BaCuScS3 (space group Cmcm) (gap: HSE06, wavelength: 589, thickness: 500) was studied in r2SCAN with independent particles and HSE06's gap, where its spread of the onset of absorption between polarisations equals 0.61 eV, its absorption coefficient at 589 nm equals 0.09 per μm, its limiting solar efficiency of a film 500 nm thick equals 11.3 % and its electronic permittivity by independent particles equals 6.46.

Within r2SCAN+rVV10 with independent particles and HSE06's gap, pyrite-type CdSe$_2$ (gap: HSE06, wavelength: 589, thickness: 500) is found to have a spread of the onset of absorption between polarisations of 0.00 eV, an absorption coefficient at 589 nm of 13.99 per μm, a limiting solar efficiency of a film 500 nm thick of 23.0 % and an electronic permittivity by independent particles of 8.40.

pyrochlore yttrium dititanate (space group Fd-3m) (gap: HSE06, wavelength: 589, thickness: 500) was studied in r2SCAN with independent particles and HSE06's gap, where its spread of the onset of absorption between polarisations equals 0.00 eV, its absorption coefficient at 589 nm equals 0.00 per μm, its limiting solar efficiency of a film 500 nm thick equals 0.0 %, its electronic permittivity by independent particles equals 4.75 and its Abbe number equals 24.4.

Within r2SCAN with independent particles and HSE06's gap, rhombohedral TlNdSe$_2$ (thallium neodymium selenide) (space group R-3m) (gap: HSE06, wavelength: 589, thickness: 500) is found to have a spread of the onset of absorption between polarisations of 0.14 eV, an absorption coefficient at 589 nm of 0.00 per μm, a limiting solar efficiency of a film 500 nm thick of 6.3 % and an electronic permittivity by independent particles of 7.38.